DFT results

CdSnO3 (P21/m, no. 11), -2.25% uniaxial strain along [010]
functional: HSE06 hybrid DFT
calculated band gap: 2.43 eV
observed: unstrained CdSnO3 (perovskite): band gap = 3.0 eV

YSeI (Pmmn, no. 59), on the lattice of YSI
functional: HSE06+D3
calculated band gap: 3.02 eV

Al2PSb (R3m, no. 160), at 2 GPa
functional: revM06
calculated band gap: 2.29 eV

Y2ZnGa (Amm2, no. 38)
functional: HSE12
calculated band gap: 0.00 eV